First-principles data

Task: estimate the DFT (r2SCAN) result for diffusion of the interstitial O along the Σ3 (112)[1-10] symmetric tilt grain boundary in CsCl-type IrAl (remark: not checked against measurements).
Answer: defect formation energy at the boundary minus that of the same defect in bulk IrAl -2.06 eV